B4Y in P4/mbm, Mo_Y defect, substitution level 1/8; r²SCAN; density of electronic states g(E) within roughly 0.4 eV on either side of the Fermi level: 0.151 states/eV per atom
AsGaIn2P2(010) surface in Cm, t_film = 10.2 Å; r²SCAN+D3(BJ)-ATM; CBM depth below vacuum: 4.03 eV
AgRh2Se4 in I41/amd, neutral Rh_i defect, 28-atom supercell, referenced to the pure elements; HSE06 (remark: doubtful: it includes the strain energy of another functional's geometry); defect formation enthalpy ΔHf: 0.64 eV
Ir2MnTe6 in C2/m, (010) surface, 7.9 Å film; HSE06 (remark: doubtful: it includes the strain energy of another functional's geometry); γ_surf: 0.75 J/m²
AgBa2CoN in P4/mmm, neutral v_Co defect, 30 atoms per supercell; r²SCAN+rVV10 (remark: doubtful); density of electronic states g(E) within roughly 0.4 eV on either side of the Fermi level: 0.408 states/eV per atom; spin polarisation of the electronic states near the Fermi level: -2.72 %; total magnetization of the cell: 1.917 μ_B; maximum site-projected spin moment: 1.365 μ_B
Zn2SSe in Pmc21, neutral Se vacancy (site 2 of 2), 32-atom cell; rev-vdW-DF2; computed largest gap near EF: 1.399 eV; computed HOMO-LUMO gap: 1.399 eV
Ni2Pt(001) surface in Cmcm, t_film = 9.2 Å; r²SCAN+rVV10; density of electronic states g(E) within roughly 0.2 eV on either side of the Fermi level: 1.112 states/eV per atom; spin polarisation of the electronic states near the Fermi level: -71.12 %; maximum site-projected spin moment: 1.015 μ_B
Al3GaIn3P7 in R3m, Hg_In defect (site 1 of 3), substitution level 1/9; HSE06; ΔE_sub: 1.70 eV
CdHg2S2Se in Cmc21, (010) surface, 7.3 Å film; HSE06; γ_surf: 0.19 J/m²
LaRhSn2 in R-3m, Co_Rh defect, substitution level 1/8; r²SCAN; a: 4.480 Å; c-axis length: 16.90 Å; mean dopant-site bond length (CN = 6): 2.671 Å; atomic volume change ΔΩ/Ω0: -0.445 %
C5Nb4W2 in C2, vanadium-for-tungsten substitution, x_V = 25%; r²SCAN; a: 5.393 Å; unit cell dimension b: 9.461 Å; c-axis length: 5.372 Å; mean dopant-site bond length (CN = 5): 2.138 Å; atomic volume change ΔΩ/Ω0: -0.736 %
ordered Hg0.125Zn0.875S0.5Te0.5 in P3m1, As_Te defect (site 4 of 4), substitution level 1/12; r²SCAN; a: 4.070 Å; c-axis length: 27.16 Å; mean dopant-site bond length (CN = 4): 2.382 Å; atomic volume change ΔΩ/Ω0: -1.384 %
BaBiPt in P-6m2, neutral v_Pt defect, 24-atom supercell, referenced to the pure elements; r²SCAN+D3(BJ)-ATM+SOC (remark: doubtful: it includes the strain energy of another functional's geometry); defect formation enthalpy ΔHf: 0.41 eV
As3Sr in C2/m; WC; density of electronic states g(E) within roughly 0.4 eV on either side of the Fermi level: 0.148 states/eV per atom
KTeOF3 in P21, neutral F vacancy (site 1 of 3), 24-atom cell, from the pure elements; r²SCAN+D4; defect formation enthalpy ΔHf: 4.43 eV
Cu2Zn3 in Fdd2, (100) surface, 6.5 Å film; optB88-vdW (remark: doubtful: the cells may differ in a second way, such as a distortion that only some of them made, so their differences needn't come from the stated change); density of electronic states g(E) within roughly 0.2 eV on either side of the Fermi level: 0.335 states/eV per atom
Mo3S5Se in P3m1, As substituting for S (site 2 of 5), 1 in 20; TASK; computed HOMO-LUMO gap: 0.000 eV
MgSb2Sr2(110) surface in Cmc21, t_film = 9.2 Å; LDA; CBM depth below vacuum: 2.61 eV
AuNiPt4(101) surface in P4/mmm, t_film = 10.7 Å; r²SCAN+rVV10; magnetic moment: 0.31 μB/atom
AgZn2Zr3 in P4/mmm, vanadium-for-zirconium substitution (13-fold site), substitution level 1/12; r²SCAN (remark: doubtful); total magnetization of the cell: 0.622 μ_B
Pd7Pt2 in P-62m; HISS; density of electronic states g(E) within roughly 0.2 eV on either side of the Fermi level: 1.200 states/eV per atom
CoLa2MgY in P4/mmm, neutral v_Y defect, 30 atoms per supercell; PBEsol+DMFT; long-time d-shell moment in the paramagnet (maximum over sites): 0.074 μ_B; instantaneous d-shell moment (maximum over sites): 1.385 μ_B
O4SiTi in Pmmm; r²SCAN; E_f: -3.03 eV atom⁻¹
O3Ru in P6322; r²SCAN; density of electronic states g(E) within roughly 0.2 eV on either side of the Fermi level: 0.398 states/eV per atom
ordered Cd0.5Zn0.5SiP2 in I-4, Hg_Cd defect, substitution level 1/5; PBEsol; ΔE_sub: 0.37 eV
HfN2Nb in Pbcm; HISS+SOC; density of electronic states g(E) within roughly 0.4 eV on either side of the Fermi level: 0.216 states/eV per atom
GaScY, film, in (100) orientation,, ≈8-Å-thick layer with the outermost Ga substituted by Cd, indices in the ordered crystal's lattice basis; HSE06; work function Φ: 3.63 eV
Cu2GaRuSc4 in R-3m, neutral v_Ga defect, 32-atom supercell, referenced to the pure elements; LDA (remark: doubtful: it includes the strain energy of another functional's geometry); defect formation enthalpy ΔHf: 2.44 eV
HfTi4MoN6 in C2/m, (100) surface, 9.1 Å film; r²SCAN+D3(BJ)-ATM; work function Φ: 3.42 eV
Ag5Ca2Zn2 in P4/mmm, Au_Zn defect, substitution level 1/8; LDA; density of electronic states g(E) within roughly 0.4 eV on either side of the Fermi level: 0.389 states/eV per atom
Mo3Nb4V2(0001) surface in P-3m1, t_film = 16.3 Å; PET-OMAD-S (machine-learned potential); γ_surf: 3.03 J/m²
Co2AlSi2 in P-3m1, Au substituting for Co, 1 in 12; r²SCAN; density of electronic states g(E) within roughly 0.4 eV on either side of the Fermi level: 0.243 states/eV per atom